Simulation summary

| crystal | space group | case | theory | result |
|---|---|---|---|---|
| orthorhombic Ti5Sn | No. 65 | (010) surface | RPBE | adsorption energy of O by RPBE -3.11 eV; adsorption energy of CO by RPBE -3.15 eV; adsorption energy of O less that of CO by RPBE 0.04 eV |
| rhombohedral Cu9Se8 | No. 160 | - | r²SCAN+rVV10 | bulk modulus 81 GPa |
| cubic ordered In0.875Al0.125P | No. 216 | chlorine interstitial (Cl_i) | r²SCAN+rVV10 | volume that one added Cl atom takes up 30.4 Å³; change of the cell's net moment with one Cl atom added 0.00 μB |
| hexagonal AlS | No. 194 | (0001) surface | HSE06, as a correction to r²SCAN+rVV10 | ionisation energy by HSE06 6.20 eV; electron affinity by HSE06 4.20 eV |
| tetragonal Ga4SnSb2Se | No. 121 | - | r²SCAN | volume 27.9 Å³ per atom |
| Y6In3O2 | I4/mmm | - | r²SCAN | shear modulus 33 GPa; Young's modulus 86 GPa |
| tetragonal LaPd2Au | No. 123 | - | r²SCAN | volume 19.6 Å³ per atom |
| FeCoGe4 | Cmmm | (111) surface | r²SCAN | work function 4.30 eV |